First-principles data

[r2SCAN meta-GGA] ruthenium monoaluminide (RuAl) [Pm-3m, #221], under uniaxial compression along [110], all other stress components relaxed (remark: run without spin, though a magnetic state lies lower at the highest stress; past the first instability in r2SCAN): shortest Ru–Ru bond length at peak stress among bonds present in the unstrained crystal = 2.84 Å, largest separation of initially neighboring ruthenium atoms at the highest stress reached = 3.25 Å, shortest Al–Al bond length at peak stress among bonds present in the unstrained crystal = 2.84 Å, largest separation of initially neighboring aluminum atoms at the highest stress reached = 3.25 Å, smallest ruthenium–aluminum separation at maximum stress between atoms that were neighbours at zero strain = 2.44 Å, longest Ru-Al distance at maximum stress among pairs that are neighbours in the undeformed lattice = 2.72 Å
[r2SCAN meta-GGA] the (22-49)[1-100] symmetric tilt grain boundary in hcp Ru: closest Ru-Ru approach = 2.28 Å